Calculated properties

[r2SCAN+rVV10] Cu4Ni2SiGeO10 in Cm (remark: doubtful: it includes the strain energy of another functional's geometry): energy of mixing from Cu2NiSiO5 and Cu2NiGeO5 in the C2/m structure = 1.544 meV/atom